First-principles data

Pb5SSe3Te [I4mm, no. 107], ε_[001] = -2.25%, uniaxial by DFT-PBEsol → lowest optical phonon frequency at Γ (imaginary shown as negative) -40.38 cm-1
CaCdSn [P6_3mc, no. 186], in the SrCdSn lattice by DFT-PBEsol (remark: without LO-TO splitting) → highest optical phonon frequency at Γ 174 cm-1
GeSi2 [I-4m2], -3% biaxial strain in the (001) plane by PET-MAD-S 1.6 (machine-learned potential) → strain energy per atom 17.44 meV/atom, direction-averaged in-plane stress σip (positive for tension) -4.626 GPa
Ga3NAs2 [P3m1, no. 156] by PET-OMat-S (machine-learned potential) → lowest optical phonon frequency at Γ (imaginary shown as negative) 38.92 cm-1